(110) surface of tungsten carrying 3.5 Br per nm² on the terrace, etch step *WBr + *Br → WBr2(g) (the W is an adatom, and takes Br from the terrace), lateral cell area of 1.13 nm² by r²SCAN+rVV10 => Bader charge of the reacting Br atom at the transition state -0.56 e